Relaxed structures from a DFT study of interstitial Mo at the Frank partial of vacancy type in Si (Fd-3m)

They can include metastable forms and reference structures, such as a clean host or a free molecule. Learned potentials proposed many of the starting structures, and made any amorphous part.

The defect in the dipole's cell (MoSi616), relaxed in r2SCAN:
617
Lattice="21.269 -20.057 -2.2998 19.0102 20.057 1.6686 0 0 15.3992" pbc="T T T"
Si 31.86 -7.071 -0.551
Si 34.024 -6.038 -0.572
Si 34.018 -3.633 -0.582
Si 29.568 -3.204 -0.616
Si 36.258 -2.785 -0.605
Si 22.992 -13.387 -0.357
Si 23.023 -11.036 -0.364
Si 29.714 -10.606 -0.446
Si 25.252 -10.169 -0.394
Si 25.283 -7.812 -0.398
Si 20.739 -7.296 -0.358
Si 27.471 -6.82 -0.439
Si 20.735 -4.989 -0.356
Si 27.493 -4.451 -0.43
Si 22.936 -4.216 -0.366
Si 18.614 -1.134 -0.373
Si 18.432 -17.279 -0.326
Si 20.706 -16.524 -0.339
Si 20.735 -14.174 -0.335
Si 16.186 -13.304 -0.293
Si 16.2 -10.945 -0.288
Si 18.483 -10.335 -0.326
Si 18.499 -8.017 -0.336
Si 14.021 -6.874 -0.292
Si 14.041 -4.541 -0.33
Si 16.348 -4.166 -0.346
Si 22.773 -1.936 -0.304
Si 24.877 -1.099 -0.259
Si 11.76 -9.706 -0.189
Si 11.731 -7.318 -0.16
Si 24.835 1.165 -0.172
Si 27.088 1.479 -0.209
Si 7.357 -6.045 -0.081
Si 7.391 -3.629 -0.04
Si 9.662 -2.882 -0.046
Si 2.811 -0.38 0.049
Si 0.561 0.393 0.029
Si 7.312 0.439 0.133
Si 9.549 -0.348 0.244
Si 32.743 -0.349 1.235
Si 30.336 0.326 1.176
Si 30.712 -3.926 1.332
Si 32.847 -2.823 1.327
Si 13.19 -1.365 1.272
Si 39.687 -0.379 1.313
Si 37.435 0.394 1.295
Si 30.715 -6.347 1.372
Si 15.469 -1.138 1.428
Si 32.981 3.698 1.392
Si 32.916 6.113 1.422
Si 26.367 -13.262 1.539
Si 26.394 -10.888 1.526
Si 28.575 -9.893 1.485
Si 28.607 -7.507 1.478
Si 24.131 -7.134 1.537
Si 24.14 -4.802 1.548
Si 26.336 -3.853 1.528
Si 15.446 1.127 1.524
Si 30.704 3.197 1.45
Si 28.552 7.387 1.498
Si 28.519 9.766 1.525
Si 21.857 -17.288 1.583
Si 24.116 -16.491 1.573
Si 17.313 -14.12 1.624
Si 24.138 -14.129 1.564
Si 19.592 -13.42 1.595
Si 19.623 -11.08 1.594
Si 21.878 -10.313 1.566
Si 15.111 -10.084 1.646
Si 21.903 -7.978 1.562
Si 15.111 -7.74 1.629
Si 17.402 -7.235 1.592
Si 17.427 -4.938 1.58
Si 19.647 -4.221 1.572
Si 12.97 -3.65 1.594
Si 19.631 -1.915 1.561
Si 26.15 -1.543 1.629
Si 21.778 -1.147 1.619
Si 17.555 1.949 1.597
Mo 28.498 2.367 1.645
Si 23.957 4.182 1.648
Si 26.256 4.565 1.594
Si 26.28 6.905 1.595
Si 21.787 8.044 1.648
Si 21.799 10.362 1.647
Si 24.079 10.989 1.612
Si 24.093 13.349 1.625
Si 12.837 -10.63 1.722
Si 21.748 1.153 1.674
Si 17.366 4.227 1.673
Si 12.779 4.415 1.737
Si 19.565 5.007 1.66
Si 19.55 7.314 1.671
Si 14.993 7.805 1.712
Si 15.022 10.165 1.718
Si 17.249 11.043 1.687
Si 17.275 13.396 1.688
Si 19.531 14.189 1.665
Si 19.557 16.539 1.675
Si 21.831 17.294 1.665
Si 8.412 -6.985 1.829
Si 10.659 -6.362 1.79
Si 10.665 -3.944 1.837
Si 23.901 1.913 1.769
Si 12.805 6.792 1.754
Si 10.567 10.584 1.769
Si 3.973 -3.548 1.913
Si 6.245 -2.799 1.902
Si 3.993 2.8 1.948
Si 10.696 3.142 1.933
Si 6.23 3.658 1.937
Si 6.239 6.051 1.911
Si 8.419 7.048 1.878
Si 6.192 -0.387 2.033
Si 3.953 0.408 1.984
Si 27.869 0.03 2.088
Si 10.57 0.678 2.226
Si 12.614 -0.116 3.139
Si 34.015 0.403 3.147
Si 34.021 -3.639 3.235
Si 36.261 -2.787 3.233
Si 29.728 -0.898 3.151
Si 36.27 -0.392 3.192
Si 31.859 -7.069 3.3
Si 34.025 -6.042 3.263
Si 29.606 -3.289 3.307
Si 34.039 2.815 3.321
Si 36.305 3.57 3.28
Si 29.714 -10.606 3.405
Si 27.468 -6.828 3.419
Si 27.497 -4.463 3.443
Si 16.468 -1.898 3.372
Si 14.236 1.583 3.443
Si 29.659 4.095 3.445
Si 29.592 6.48 3.434
Si 31.857 7.04 3.372
Si 18.439 -17.279 3.527
Si 20.711 -16.525 3.513
Si 20.736 -14.175 3.515
Si 22.992 -13.388 3.492
Si 23.023 -11.037 3.487
Si 18.484 -10.334 3.524
Si 25.251 -10.172 3.457
Si 18.505 -8.014 3.514
Si 25.282 -7.817 3.456
Si 20.747 -7.286 3.491
Si 20.749 -4.977 3.492
Si 14.041 -4.54 3.521
Si 16.348 -4.166 3.503
Si 22.954 -4.198 3.482
Si 22.835 -1.91 3.53
Si 18.611 -1.134 3.472
Si 18.569 1.165 3.522
Si 25.179 7.774 3.525
Si 25.172 10.122 3.524
Si 27.442 10.687 3.47
Si 16.182 -13.316 3.558
Si 16.2 -10.952 3.562
Si 14.022 -6.872 3.559
Si 24.959 -1.07 3.576
Si 20.714 1.936 3.578
Si 27.335 3.724 3.573
Si 13.98 3.866 3.636
Si 20.662 4.242 3.578
Si 16.168 4.819 3.608
Si 22.879 4.964 3.57
Si 16.161 7.146 3.628
Si 22.891 7.262 3.566
Si 18.386 7.997 3.601
Si 18.402 10.329 3.605
Si 13.878 10.885 3.647
Si 20.654 11.102 3.578
Si 13.901 13.264 3.641
Si 20.679 13.441 3.584
Si 16.128 14.139 3.615
Si 22.956 14.146 3.558
Si 16.143 16.503 3.612
Si 18.403 17.301 3.602
Si 11.76 -9.701 3.664
Si 11.732 -7.315 3.691
Si 25.021 1.201 3.675
Si 11.668 7.485 3.691
Si 11.703 9.873 3.689
Si 7.356 -6.045 3.77
Si 7.39 -3.629 3.81
Si 9.662 -2.882 3.804
Si 9.56 6.317 3.802
Si 2.811 -0.378 3.897
Si 0.561 0.393 3.875
Si 27.346 1.407 3.906
Si 7.366 2.874 3.865
Si 9.55 3.888 3.851
Si 7.311 0.439 3.983
Si 9.548 -0.347 4.093
Si 30.753 0.313 4.996
Si 13.188 -1.364 5.121
Si 32.982 -0.439 5.089
Si 37.428 0.393 5.133
Si 30.735 -6.372 5.249
Si 30.764 -3.965 5.222
Si 32.916 -2.881 5.181
Si 39.682 -0.378 5.156
Si 32.889 3.659 5.249
Si 28.577 -9.894 5.339
Si 28.613 -7.508 5.334
Si 15.466 -1.137 5.274
Si 30.63 2.892 5.257
Si 32.917 6.081 5.273
Si 21.859 -17.288 5.435
Si 24.118 -16.491 5.424
Si 24.138 -14.129 5.414
Si 19.594 -13.421 5.445
Si 26.368 -13.262 5.39
Si 19.623 -11.082 5.444
Si 26.395 -10.887 5.377
Si 21.877 -10.314 5.416
Si 21.9 -7.981 5.413
Si 17.402 -7.236 5.441
Si 24.127 -7.138 5.388
Si 17.428 -4.938 5.427
Si 24.131 -4.809 5.402
Si 19.649 -4.221 5.418
Si 26.319 -3.863 5.384
Si 12.969 -3.649 5.444
Si 19.644 -1.915 5.396
Si 21.794 -1.146 5.447
Si 15.447 1.127 5.371
Si 17.557 1.949 5.441
Si 28.54 7.403 5.374
Si 28.516 9.777 5.389
Si 17.317 -14.122 5.473
Si 15.11 -10.088 5.494
Si 15.111 -7.743 5.477
Si 26.119 -1.563 5.528
Si 21.768 1.155 5.492
Si 17.366 4.227 5.521
Si 23.942 4.19 5.499
Si 26.235 4.591 5.486
Si 19.566 5.006 5.507
Si 26.259 6.925 5.455
Si 19.55 7.313 5.519
Si 21.788 8.042 5.495
Si 21.799 10.361 5.496
Si 17.247 11.044 5.534
Si 24.08 10.983 5.459
Si 24.093 13.346 5.473
Si 17.274 13.397 5.535
Si 19.53 14.19 5.513
Si 19.556 16.54 5.522
Si 21.83 17.296 5.512
Si 12.836 -10.638 5.569
Si 10.658 -6.36 5.641
Si 23.926 1.914 5.571
Si 12.778 4.416 5.586
Si 12.803 6.792 5.603
Si 14.991 7.806 5.561
Si 15.021 10.166 5.565
Si 10.566 10.586 5.62
Si 8.411 -6.981 5.683
Si 10.664 -3.943 5.687
Si 8.419 7.048 5.729
Si 3.971 -3.545 5.76
Si 6.244 -2.797 5.751
Si 3.952 0.408 5.834
Si 3.992 2.8 5.798
Si 10.695 3.142 5.782
Si 6.229 3.658 5.787
Si 6.239 6.051 5.762
Si 6.192 -0.386 5.883
Si 27.759 0.111 5.89
Si 10.569 0.678 6.076
Si 29.75 -0.712 6.866
Si 12.615 -0.116 6.989
Si 34.092 0.401 7.028
Si 34.039 -6.058 7.123
Si 34.051 -3.661 7.106
Si 29.604 -3.178 7.112
Si 36.281 -2.791 7.091
Si 36.321 -0.396 7.065
Si 34.037 2.816 7.148
Si 36.303 3.57 7.128
Si 31.873 -7.087 7.168
Si 16.472 -1.897 7.215
Si 29.63 3.973 7.207
Si 29.624 6.401 7.249
Si 31.866 7.03 7.212
Si 22.994 -13.385 7.343
Si 23.026 -11.033 7.337
Si 29.715 -10.609 7.257
Si 25.255 -10.164 7.307
Si 25.289 -7.805 7.306
Si 20.738 -7.296 7.341
Si 27.479 -6.807 7.268
Si 20.734 -4.989 7.343
Si 27.513 -4.43 7.285
Si 22.934 -4.214 7.332
Si 18.617 -1.134 7.309
Si 14.235 1.583 7.289
Si 27.44 10.693 7.326
Si 18.439 -17.277 7.376
Si 20.711 -16.524 7.363
Si 20.738 -14.173 7.366
Si 16.182 -13.32 7.406
Si 16.197 -10.957 7.411
Si 18.48 -10.339 7.374
Si 18.498 -8.021 7.363
Si 14.021 -6.875 7.407
Si 14.041 -4.541 7.369
Si 16.348 -4.166 7.35
Si 22.778 -1.932 7.386
Si 24.889 -1.11 7.441
Si 18.581 1.166 7.36
Si 20.73 1.936 7.409
Si 27.325 3.676 7.4
Si 20.656 4.242 7.429
Si 22.869 4.965 7.426
Si 22.886 7.265 7.419
Si 25.171 7.784 7.386
Si 18.384 7.997 7.447
Si 25.169 10.129 7.379
Si 20.653 11.103 7.425
Si 20.678 13.442 7.432
Si 22.954 14.151 7.403
Si 18.403 17.301 7.449
Si 11.759 -9.707 7.511
Si 11.73 -7.319 7.539
Si 24.859 1.156 7.549
Si 13.98 3.865 7.484
Si 16.168 4.819 7.456
Si 16.16 7.146 7.476
Si 11.668 7.484 7.541
Si 11.704 9.873 7.54
Si 18.4 10.33 7.453
Si 13.879 10.887 7.495
Si 13.901 13.266 7.485
Si 16.128 14.138 7.463
Si 16.144 16.503 7.457
Si 7.354 -6.039 7.62
Si 7.389 -3.625 7.66
Si 9.662 -2.88 7.654
Si 2.808 -0.38 7.745
Si 0.557 0.392 7.724
Si 27.136 1.385 7.722
Si 7.366 2.874 7.715
Si 9.55 3.887 7.702
Si 9.561 6.317 7.652
Si 7.311 0.439 7.834
Si 9.549 -0.347 7.945
Si 30.742 0.35 8.828
Si 32.972 -0.433 8.924
Si 30.739 -3.908 9.045
Si 32.913 -2.873 9.026
Si 13.196 -1.364 8.97
Si 39.697 -0.379 9.018
Si 37.452 0.395 9.002
Si 30.725 -6.339 9.083
Si 15.476 -1.137 9.122
Si 30.618 2.899 9.095
Si 32.885 3.653 9.083
Si 32.918 6.075 9.118
Si 26.368 -13.261 9.239
Si 26.396 -10.885 9.226
Si 28.578 -9.89 9.186
Si 28.615 -7.502 9.18
Si 24.123 -7.14 9.237
Si 24.124 -4.812 9.248
Si 26.313 -3.864 9.227
Si 19.615 -1.919 9.249
Si 15.451 1.128 9.213
Si 28.553 7.357 9.197
Si 28.521 9.748 9.225
Si 21.859 -17.288 9.285
Si 24.118 -16.49 9.274
Si 17.313 -14.125 9.323
Si 24.138 -14.128 9.265
Si 19.591 -13.423 9.295
Si 19.62 -11.084 9.294
Si 21.875 -10.317 9.266
Si 15.107 -10.092 9.343
Si 21.896 -7.984 9.262
Si 15.107 -7.747 9.327
Si 17.396 -7.241 9.29
Si 17.421 -4.943 9.277
Si 19.638 -4.225 9.269
Si 12.971 -3.649 9.293
Si 21.757 -1.148 9.301
Si 17.561 1.949 9.28
Si 23.95 4.189 9.346
Si 26.253 4.574 9.32
Si 26.264 6.911 9.299
Si 21.78 8.047 9.343
Si 21.795 10.366 9.344
Si 24.072 11.003 9.303
Si 24.088 13.36 9.32
Si 12.833 -10.642 9.417
Si 26.08 -1.573 9.379
Si 21.711 1.153 9.359
Si 17.362 4.227 9.37
Si 12.781 4.414 9.436
Si 19.559 5.008 9.356
Si 19.545 7.315 9.367
Si 14.993 7.805 9.411
Si 15.022 10.166 9.414
Si 17.249 11.043 9.385
Si 17.275 13.396 9.384
Si 19.53 14.189 9.363
Si 19.556 16.54 9.372
Si 21.83 17.294 9.363
Si 8.414 -6.985 9.525
Si 10.659 -6.36 9.488
Si 10.665 -3.942 9.536
Si 23.852 1.917 9.452
Si 12.806 6.791 9.452
Si 10.572 10.573 9.48
Si 3.97 -3.546 9.614
Si 6.243 -2.797 9.603
Si 3.992 2.8 9.649
Si 10.697 3.141 9.632
Si 6.23 3.657 9.638
Si 6.239 6.049 9.612
Si 8.419 7.046 9.58
Si 6.188 -0.386 9.733
Si 27.697 0.128 9.694
Si 3.947 0.407 9.685
Si 10.575 0.677 9.926
Si 29.709 -0.68 10.683
Si 12.623 -0.115 10.838
Si 36.276 -2.79 10.94
Si 36.305 -0.395 10.915
Si 34.067 0.4 10.878
Si 31.867 -7.074 11
Si 34.036 -6.053 10.97
Si 34.044 -3.656 10.954
Si 29.587 -3.155 10.955
Si 34.025 2.816 10.991
Si 36.295 3.568 10.974
Si 29.716 -10.608 11.104
Si 27.479 -6.805 11.114
Si 27.506 -4.428 11.128
Si 16.467 -1.898 11.071
Si 14.247 1.582 11.139
Si 29.621 3.969 11.06
Si 29.621 6.395 11.1
Si 31.863 7.025 11.056
Si 18.433 -17.278 11.223
Si 20.708 -16.525 11.211
Si 20.736 -14.175 11.215
Si 22.993 -13.386 11.192
Si 23.025 -11.034 11.186
Si 18.476 -10.342 11.223
Si 25.254 -10.164 11.155
Si 18.494 -8.024 11.213
Si 25.288 -7.806 11.153
Si 20.733 -7.3 11.19
Si 20.727 -4.994 11.191
Si 14.04 -4.542 11.219
Si 16.346 -4.167 11.202
Si 22.925 -4.218 11.18
Si 22.745 -1.939 11.234
Si 18.61 -1.134 11.171
Si 18.548 1.165 11.217
Si 27.316 3.674 11.248
Si 25.16 7.816 11.204
Si 25.164 10.15 11.213
Si 27.443 10.686 11.162
Si 16.176 -13.323 11.255
Si 16.193 -10.96 11.26
Si 14.02 -6.875 11.257
Si 24.849 -1.117 11.284
Si 20.687 1.94 11.27
Si 13.982 3.864 11.336
Si 20.653 4.246 11.276
Si 16.17 4.819 11.309
Si 22.867 4.971 11.265
Si 16.161 7.147 11.328
Si 22.882 7.27 11.262
Si 18.386 7.996 11.301
Si 18.401 10.329 11.305
Si 13.884 10.88 11.35
Si 20.653 11.103 11.278
Si 13.91 13.257 11.344
Si 20.677 13.442 11.284
Si 16.135 14.135 11.317
Si 22.953 14.148 11.259
Si 16.154 16.499 11.315
Si 18.41 17.3 11.304
Si 11.759 -9.705 11.357
Si 11.731 -7.317 11.388
Si 24.834 1.15 11.402
Si 11.672 7.477 11.393
Si 11.711 9.862 11.394
Si 7.357 -6.045 11.467
Si 7.391 -3.629 11.509
Si 9.662 -2.882 11.503
Si 27.111 1.376 11.548
Si 9.562 6.314 11.502
Si 2.809 -0.379 11.603
Si 0.558 0.393 11.586
Si 7.367 2.873 11.566
Si 9.551 3.886 11.551
Si 7.312 0.439 11.682
Si 9.55 -0.348 11.792
Si 30.692 0.33 12.693
Si 13.193 -1.363 12.821
Si 32.939 -0.429 12.775
Si 30.725 -6.344 12.921
Si 30.736 -3.92 12.876
Si 32.902 -2.871 12.873
Si 39.677 -0.378 12.873
Si 37.42 0.393 12.863
Si 30.608 2.884 12.949
Si 32.872 3.653 12.925
Si 28.577 -9.891 13.033
Si 28.614 -7.504 13.025
Si 15.472 -1.137 12.977
Si 32.91 6.073 12.964
Si 28.543 7.377 13.034
Si 21.857 -17.288 13.133
Si 24.116 -16.49 13.123
Si 24.138 -14.128 13.114
Si 19.589 -13.423 13.145
Si 26.368 -13.261 13.088
Si 19.619 -11.085 13.143
Si 26.395 -10.885 13.075
Si 21.873 -10.319 13.115
Si 21.893 -7.987 13.11
Si 17.396 -7.241 13.141
Si 24.118 -7.146 13.084
Si 17.422 -4.943 13.128
Si 24.115 -4.82 13.095
Si 19.641 -4.225 13.121
Si 26.3 -3.878 13.07
Si 12.97 -3.649 13.143
Si 19.622 -1.918 13.108
Si 15.45 1.128 13.075
Si 17.559 1.949 13.149
Si 26.226 4.664 13.11
Si 26.244 6.975 13.114
Si 28.521 9.761 13.07
Si 17.31 -14.123 13.172
Si 15.103 -10.094 13.192
Si 15.105 -7.748 13.177
Si 26.041 -1.593 13.208
Si 21.765 -1.145 13.166
Si 21.693 1.158 13.204
Si 17.366 4.227 13.223
Si 23.941 4.199 13.189
Si 19.566 5.006 13.211
Si 19.55 7.313 13.221
Si 21.788 8.044 13.197
Si 21.799 10.363 13.196
Si 17.25 11.043 13.238
Si 24.079 10.987 13.161
Si 24.092 13.349 13.175
Si 17.276 13.396 13.24
Si 19.531 14.189 13.216
Si 19.557 16.54 13.227
Si 21.83 17.295 13.216
Si 12.826 -10.644 13.266
Si 10.659 -6.362 13.339
Si 23.828 1.927 13.296
Si 12.781 4.411 13.287
Si 12.807 6.787 13.305
Si 14.993 7.804 13.264
Si 15.023 10.166 13.27
Si 10.57 10.581 13.32
Si 8.413 -6.985 13.376
Si 10.665 -3.943 13.386
Si 8.42 7.047 13.428
Si 3.973 -3.548 13.464
Si 6.245 -2.799 13.452
Si 27.679 0.07 13.471
Si 3.955 0.408 13.536
Si 3.993 2.8 13.498
Si 10.697 3.14 13.483
Si 6.23 3.658 13.487
Si 6.24 6.051 13.461
Si 6.194 -0.387 13.583
Si 10.571 0.676 13.775
Si 29.627 -0.769 14.519
Si 12.615 -0.117 14.689
Si 36.258 -0.391 14.781
Si 33.998 0.403 14.755
Si 34.028 2.815 14.82
Si 36.297 3.569 14.821
Si 16.469 -1.897 14.924
Si 29.614 3.994 14.877
Si 29.589 6.419 14.944
Si 31.847 7.019 14.9
Si 14.236 1.581 14.994
Si 27.268 3.741 14.992
Si 27.443 10.686 15.013
Si 18.57 1.167 15.08
Si 20.715 1.937 15.141
Si 20.662 4.243 15.132
Si 22.879 4.967 15.123
Si 22.89 7.265 15.12
Si 25.176 7.782 15.08
Si 25.171 10.127 15.08
Si 20.655 11.102 15.128
Si 20.679 13.441 15.135
Si 22.956 14.147 15.109
Si 13.982 3.864 15.187
Si 16.17 4.818 15.159
Si 16.162 7.145 15.179
Si 11.67 7.483 15.241
Si 18.387 7.996 15.151
Si 11.706 9.871 15.239
Si 18.402 10.329 15.156
Si 13.879 10.888 15.201
Si 13.901 13.268 15.198
Si 16.128 14.139 15.168
Si 16.143 16.504 15.169
Si 18.402 17.302 15.156
Si 7.367 2.873 15.415
Si 9.55 3.887 15.401
Si 9.562 6.316 15.351
